Computed values

Formula; Symmetry; Functional; Result
hexagonal Hf₄AlN₃; P6₃/mmc; r²SCAN; "crystal density 11.94 g/cc; energy relative to the most stable decomposition products 21 meV per atom; energy of cohesion 6.97 eV per atom; density of states at the Fermi level 0.23 per eV per atom"
orthorhombic AlZnSbSe; Pmn2₁; r2SCAN+rVV10; "crystal density 4.74 g/cc; energy relative to the most stable decomposition products 19 meV per atom; energy of cohesion 3.25 eV per atom"
triclinic LiCu₅BeBF₁₆; P1̄; r2SCAN+rVV10; "crystal density 4.17 g/cc; energy relative to the most stable decomposition products 27 meV per atom; energy of cohesion 4.32 eV per atom"
tetragonal InHo₂Ge₂; P4/mbm; r²SCAN; "crystal density 8.82 g/cc; energy relative to the most stable decomposition products 5 meV per atom; density of states at the Fermi level 0.47 per eV per atom"
cubic PdSrAs; P2₁3; r2SCAN+rVV10; "crystal density 6.26 g/cc; energy relative to the most stable decomposition products 64 meV per atom; energy of cohesion 4.17 eV per atom; density of states at the Fermi level 0.14 per eV per atom"
tetragonal SnBaOTe; P4/nmm; r²SCAN; "crystal density 5.53 g/cc; energy relative to the most stable decomposition products 219 meV per atom; energy of cohesion 4.16 eV per atom"
orthorhombic GaY; Cmcm; r²SCAN; "crystal density 5.51 g/cc; energy relative to the most stable decomposition products -34 meV per atom; energy of cohesion 4.24 eV per atom; density of states at the Fermi level 0.53 per eV per atom"
monoclinic YKGeS₄; P2₁; r2SCAN+rVV10; "crystal density 3.14 g/cc; energy relative to the most stable decomposition products -22 meV per atom; energy of cohesion 4.56 eV per atom"